Simulation summary

Cd5Hg3Te8 (space group Pm) (Pm site ordering, fraction of unlike pairs = 46%) was studied in Stillinger-Weber (force field), where its energy per atom referenced to the Pm-ordered phase with 33% unlike pairs equals -0.002 meV atom⁻¹.
Sc5Al3N8 (space group P2/m) (Pm site ordering, fraction of unlike pairs = 46%) was studied in MACE-MPA-0 (machine-learned potential), where its energy per atom referenced to the Pm-ordered phase with 33% unlike pairs equals -1.752 meV atom⁻¹.